First-principles data

According to DFT (PBE), Fe4PtNi3 (C2/m) (+0.5% biaxial strain in the (001) plane) has a total magnetic moment per atom of 1.63 μB per atom.